First-principles data

- Be/Zr co-doped zinc-blende AlN (25% Be and 25% Zr, as fractions of cation sites), stress-free, one quasi-random Al24Be12Zr12N48 cell: PBEsol (remark: not checked against measurements) energy relative to the rock salt phase -27.2 meV per formula unit